DFT results

r2SCAN+rVV10 gives a free-standing α-Al<sub>2</sub>O<sub>3</sub>(10-10) slab (corundum, R-3c) with 8 cation layers (indexed on a 4.8 × 4.8 × 13.0 Å cell, 2×1 cell, bare, doped with 2 Mg for Al and 1 O vacancy per 123 Å² cell, dopants in the outermost cation layer) (remark: not checked against measurements) a site-averaged magnesium effective coordination number of 3.4, a mean distance from Mg to its bonded neighbours of 1.938 Å, a mean net atomic charge of Mg from Bader analysis of 1.68 e, a minimum Mg–Mg separation of 6.50 Å, a minimum Mg–oxygen vacancy separation of 1.96 Å and an average change in bond vectors far from the dopants of 0.01 Å.
r2SCAN+rVV10 gives an unsupported (101) nanosheet comprising 6 cationic layers of t-HfO<sub>2</sub> (P42/nmc) (3.6 × 3.6 × 5.2 Å cell setting, adsorbate-free, 1 Hf-site Mg dopant(s) and 1 vacant O site(s) per 45 Å² cell, dopants at mid-thickness) (remark: not checked against measurements; includes the doped film's leaving its phase) a site-averaged magnesium effective coordination number of 5.6, a mean distance from Mg to its bonded neighbours of 2.123 Å, a mean net atomic charge of Mg from Bader analysis of 1.71 e, a minimum Mg–oxygen vacancy separation of 2.36 Å and an average change in bond vectors far from the dopants of 0.55 Å.